First-principles data

Q: What does r²SCAN give for Sc6AsS5 (space group C2/m)?
A: The E_f is -2.07 eV per atom.

Q: What does r²SCAN+rVV10 give for Co₅IrPd₆ intermetallic (space group Cm, No. 8) (close pair) (remark: doubtful)?
A: The M_tot per cell is 25.71 Bohr magnetons.

Task: estimate the PET-MAD-S 1.6 (machine-learned potential) result for TiTa2Mo6 (space group P-31m).
Answer: bulk modulus K 183 GPa

Task: estimate the r²SCAN result for a neutral Se vacancy (site 2 of 4) in a sheet of InGa3Se4 (32-atom cell, from the pure elements).
Answer: formation enthalpy 3.26 eV

Q: What does WC give for MgCu₅ intermetallic (space group C2/m, No. 12)?
A: The average DOS within approximately ±0.2 eV of the Fermi level is 0.308 states/eV per atom.

Q: What does TASK give for the neutral point defect V_Sr (8-fold site) in Sr₈In₂P (strontium indium phosphide) (space group P-1, No. 2) (33-atom cell)?
A: The average DOS within approximately ±0.4 eV of the Fermi level is 0.674 states/eV per atom.

Q: What does r²SCAN+rVV10 give for Ba₅Cr₅O₁₄ (barium chromium oxide) (space group P-3m1, No. 164) (remark: not the ground state)?
A: The E_f is -2.76 eV per atom.

Task: estimate the r²SCAN+D3(BJ) result for a two-dimensional crystal of InSbO₃ (space group R-3, No. 148) (1 layer).
Answer: theoretical minimum direct energy gap 3.991 eV

Task: estimate the r²SCAN result for the (001) surface of Cs4RuO4 (space group I4/m) (8.8 Å film) (remark: not the ground state).
Answer: ionization potential (IP) 2.29 eV

Q: What does HSE06 give for Sn3Te (space group P4/mmm) (remark: doubtful)?
A: The average vF is 9.673 10⁵ m/s.

Q: What does HSE06+D3(BJ) give for ZrSnSSe₃ (space group Pmn2₁, No. 31)?
A: The theoretical minimum direct energy gap is 0.944 eV.

Q: What does GGA-PBEsol give for the (100) surface of Sc₂Cr₂CSi₂ (space group C2/m, No. 12) (4.2 Å film)?
A: The average DOS within approximately ±0.2 eV of the Fermi level is 0.774 states/eV per atom, the electron spin polarization in an energy window around EF is 24.79 % and the maximum local spin moment is 2.131 Bohr magnetons.

Task: estimate the vdW-DF-C09 result for a two-dimensional crystal of Cr₂PdTe₆ (chromium palladium telluride) (space group P-31m, No. 162) (1 layer).
Answer: electron work function 5.05 eV

Q: What does HSE12s give for the (110) surface of YZr₂Ga intermetallic (space group Cmcm, No. 63) (8.3 Å film)?
A: The theoretical energy gap is 0.00 eV.

Q: What does GGA-PBEsol give for the neutral point defect V_W in Ta₃W₂Fe intermetallic (space group P4/mmm, No. 123) (24-atom cell, from the pure elements)?
A: The formation enthalpy is 3.02 eV.

Task: estimate the GGA-PBEsol result for the neutral point defect V_Pb (site 1 of 2) in PtNiPb₂O₆ (platinum nickel lead oxide) (space group R3, No. 146) (40-atom cell) (remark: not the ground state).
Answer: average DOS within approximately ±0.4 eV of the Fermi level 0.413 states/eV per atom, electron spin polarization in an energy window around EF -7.49 %, M_tot per cell 6.844 Bohr magnetons and maximum local spin moment 1.334 Bohr magnetons